DFT results

1. PbHg2ZnTe4 (P-4m2): hybrid DFT (HSE06) crystallographic density D_x 6.741 g/cm3, mean nearest-neighbour distance 2.827 Å, lattice constant a 4.616 Å, cell parameter along the c axis 13.69 Å, average Pb-site bond length (4 nearest neighbors) 3.132 Å
2. TiPd7 (Fm-3m, cubic): DFT (r2SCAN) crystallographic density D_x 11.07 g/cm3, mean nearest-neighbour distance 2.760 Å, lattice constant a 7.806 Å, average Pd-site bond length (12 nearest neighbors) 2.760 Å
3. OsC4O4 (Ibam): r2SCAN+rVV10 crystallographic density D_x 3.684 g/cm3, mean nearest-neighbour distance 1.232 Å, lattice constant a 6.750 Å, cell length b 13.96 Å, cell parameter along the c axis 5.782 Å, average Os-site bond length (4 nearest neighbors) 1.942 Å
4. LaAuGe (P-6m2, hexagonal): DFT (r2SCAN) crystallographic density D_x 9.367 g/cm3, mean nearest-neighbour distance 2.817 Å, lattice constant a 4.437 Å, cell parameter along the c axis 4.247 Å, average Au-site bond length (3 nearest neighbors) 2.562 Å
5. ordered NbGa0.5Al1.5 (R-3m, rhombohedral): DFT (r2SCAN) crystallographic density D_x 5.971 g/cm3, mean nearest-neighbour distance 2.682 Å, lattice constant a 5.128 Å, cell parameter along the c axis 12.32 Å, average Nb-site bond length (16 nearest neighbors) 3.021 Å
6. ScV3N4 (Cmmm, orthorhombic): DFT (PBEsol) crystallographic density D_x 5.866 g/cm3, mean nearest-neighbour distance 2.052 Å, lattice constant a 5.889 Å, cell length b 8.309 Å, cell parameter along the c axis 2.937 Å, average V-site bond length (6 nearest neighbors) 2.062 Å
7. ZrMoW4 (F-43m): DFT (r2SCAN) crystallographic density D_x 14.52 g/cm3, mean nearest-neighbour distance 2.801 Å, lattice constant a 7.501 Å, average Mo-site bond length (16 nearest neighbors) 3.144 Å
8. cubic TiS2 (Fd-3m), -1.5% biaxial strain in the (110) plane: DFT (r2SCAN) crystallographic density D_x 3.217 g/cm3, mean nearest-neighbour distance 2.415 Å, shortest Ti–neighbor distance in the first coordination shell 2.412 Å, maximum first-shell Ti–neighbour separation r_max 2.428 Å, strain perpendicular to the (110) plane 0.896 %; vs expt.: unstrained TiS2 (C6, P-3m1): density = 3.27 g/cm³